Simulation summary

We ran DFT-r2SCAN on InTi3N5 (space group Cmcm) and found that its net spin moment is 0.00 μ_B/atom.

When triclinic Ga7B3 (space group P-1, no. 2) is calculated with DFT-r2SCAN, the net spin moment is 0.00 μ_B/atom.